DFT results

DFT-r2SCAN gives Ru segregated at the Σ3 (112)[1-10] symmetric tilt grain boundary in fcc Ir (one solute per 0.72 nm² of boundary area) (remark: this method missed its lab check) an energy change on moving the solute from a substitutional site in bulk Ir to the most stable segregation site of 0.02 eV.